We ran HSE06+D3(BJ) on W_Mo in V2MoSe6 in P-1 (1 out of 4) and found that its substitutional energy is 0.40 eV.
When neutral V_Si (site 7 of 11) in Ge5Si11 in P3m1 (periodic cell with 64 atoms) is calculated with rMS-RPBEl (remark: doubtful: the cell, or its vacuum, may be too small for this result), the computed largest energy gap near the Fermi level is 0.369 eV and the computed E_LUMO − E_HOMO is 0.369 eV.
We ran r²SCAN on a (100)-oriented surface of Ta2AlO6 in P42/mnm (slab thickness = 7.0 Å) and found that its E_vac − E_F is 4.03 eV.
When a neutral Cu-on-Au antisite (10-fold site) in CaAu10Cu2 in P-1 (26-atom cell) is calculated with r2SCAN+D4, the N(E) within ~0.4 eV of E_F is 0.264 states/eV per atom.
We ran r²SCAN on a (11-20)-oriented surface of Sc4IrCoNi2 in R-3m (slab thickness = 4.4 Å) and found that its surface formation energy is 1.55 J/m².
We ran r²SCAN on Sn_As in NaCdAs in Pnma (25% Sn-doped) and found that its computed E_LUMO − E_HOMO is 0.000 eV.
We ran PBEsol on neutral V_N (next to 1 B) in AlBN2 in P3m1 (periodic cell with 36 atoms) and found that its computed largest energy gap near the Fermi level is 2.654 eV and its computed E_LUMO − E_HOMO is 0.489 eV.
We ran HSE06 on a (100)-oriented surface of Fe5Ir in Cmmm (slab thickness = 6.1 Å) and found that its magnetic moment per atom is 2.67 μ_B/atom.
We ran rMS-RPBEl on S_Br in Tl5F3Br2 in C2/m (25% S-doped) (remark: doubtful) and found that its net spin magnetisation per cell is 1 μB and its largest local magnetic moment (spin contribution) is 0.256 μB.
When Sb_Sn in Nb3Mo3SnGe in R3 (1 out of 4) is calculated with PBEsol, the substitutional energy is -0.18 eV.
We ran vdW-DF3-opt1 on Ge substituting for Te in hexagonal GaTe in P63/mmc (1 in 16) (remark: doubtful: it includes the strain energy of another functional's geometry) and found that its substitutional energy is 1.60 eV.
We ran PET-OMat-S (machine-learned potential) on the (001) surface of MnNiP in P4/nmm (11.6 Å film) and found that its surface formation energy is 1.57 J/m².
When IrPt4NiSi4 in Pm is calculated with HSE06, the computed bandgap is 0.00 eV.
We ran PBEsol+SOC on a (100)-oriented surface of PrCu2Sn2 in P4/nmm (slab thickness = 6.6 Å) and found that its surface formation energy is 1.09 J/m².
When vacancy-ordered double perovskite potassium hexabromoosmate(IV) is calculated with PBEsol, the N(E) within ~0.4 eV of E_F is 0.452 states/eV per atom, the electron spin polarization in an energy window around E_F is -67.41 % and the largest local magnetic moment (spin contribution) is 1.393 μB.
We ran HSE06 on neutral Ca_Sn in Ca2ZnSn in P4/mmm (periodic cell with 32 atoms) and found that its N(E) within ~0.4 eV of E_F is 0.331 states/eV per atom.